{"formula": "LiAsSe2", "sg": "C2/m", "case": "started as C2/m", "xc": "DFT (PBEsol)", "shortest distance from Li to another atom [Å]": 2.705}